r²SCAN predicts that Rh3CuNi4 [P4/mmm] has a density of states within about 0.2 eV of the Fermi level of 0.960 states/eV per atom, a spin polarisation near the Fermi level of -52.76 % and a largest spin moment on one atom of 0.976 μB.